matlockite PbFCl
functional: r²SCAN
cell length a: 4.107 angstrom
c lattice constant: 7.246 angstrom
lab value: a = 4.09, c = 7.21 Å (matlockite)